First-principles data

[r²SCAN] (100) Mg2 N2 Zn1 surface [C2/m], film thickness 4.6 Å: E_surf = 1.68 J m-2